Simulation summary

| compound | symmetry | system | functional | remark | energy of substitution [eV] |
|---|---|---|---|---|---|
| orthorhombic diantimony triselenide | Pnma, #62 | I at the Se position (ISe) (3-fold site), 1 in 24 | DFT-LDA | doubtful: it includes the strain energy of another functional's geometry | -0.03 |
| TaNbCN | P3m1 | Pb substituting for Ta, 1 in 9 | PET-OMAD-S (machine-learned potential) | - | 7.18 |